First-principles data

hydroxylated monoclinic HfO2(-111), with 2.3 terminal OH and 2.3 bridging OH per nm², reaction O-[C3H9Si]* + MoO2Cl2 → O-MoOCl2(O[C3H9Si])* at a full inhibitor layer of (dimethylamino)trimethylsilane (bound by SiMe3(NMe2) + H* → SiC3H9* + C2H7N; 3.1 per nm²), less one molecule per cell,, 1.31 nm² cell, gas at 10 Pa
functional: transition-state theory on HSE06-D3(BJ)//r2SCAN+rVV10
remark: not checked against measurements; a higher saddle may lie on the way; the product can fall back, so it assumes a further step that takes 1 s; the reference layer relaxed to a lower form; with estimated vibrations
log10 of the net rate per site in s⁻¹ at 250 °C, ignoring competing reactions: -0.5
log10 of the net rate per site in s⁻¹ at 400 °C, ignoring competing reactions: -0.4
log10 of the net rate per site in s⁻¹ at 550 °C, ignoring competing reactions: -1.3

clean TiN(100) surface, reaction [C6H5N]H* + AlH3(NMe3) → [C6H5N]AlH2(NMe3)* + H2 (AlH3(NMe3) = trihydrido(trimethylamine)aluminium) at a full inhibitor layer of aniline (bound by aniline → C6H6N* + ½ H2; 4.5 per nm²), 1.78 nm² cell, gas at 10 Pa
functional: transition-state theory on optB88-vdW//r2SCAN+rVV10
remark: not checked against measurements; its electronic state is in doubt; with estimated vibrations
log10 of the net rate per site in s⁻¹ at 150 °C, ignoring competing reactions: -22.0
log10 of the net rate per site in s⁻¹ at 250 °C, ignoring competing reactions: -17.7
log10 of the net rate per site in s⁻¹ at 350 °C, ignoring competing reactions: -14.8